First-principles data

We ran PBEsol on HSE06 geometries on a N substitutional adjacent to a Be substitutional in C (space group Fd-3m) (charge 0, spin 1/2, about Cs symmetry, nucleus: C with 4 C at 1.53 to 1.56 Å, 2.42 Å from the atom with the most spin, mean of 2 alike) and found that its A_iso(¹³C) is 14.5 MHz, its dipolar ¹³C hyperfine coupling constant T (A∥ = a_iso + 2T) is 4.51 MHz and its site spin magnetisation (Voronoi-cell integration) is 0.032 electrons.